{"formula": "monoclinic CuNbO3(110) on an InSe(0001) [P6_3/mmc] substrate", "xc": "r2SCAN+rVV10", "work of separation per unit area [J m-2]": 0.33, "d_min (film–substrate) [Å]": 2.70, "interface dipole potential [eV]": 0.12}
{"formula": "Cr(110) on AlF3(01−12) (rhombohedral trifluoride structure)", "xc": "r2SCAN+rVV10", "equilibrium interface separation d_eq [Å]": 1.57}
{"formula": "B2 PrHg(100) on an emplectite BiCuS2(001) substrate", "xc": "r2SCAN+rVV10", "remark": "this method failed a lab check: work of separation", "work of separation per unit area [J m-2]": 3.33}
{"formula": "NbPt gate electrode on a-HfO2", "xc": "DFT (r2SCAN)", "remark": "a learned potential made the glass; this method failed a lab check: effective work function on HfO₂", "effective gate work function φ_m,eff [eV]": 4.053}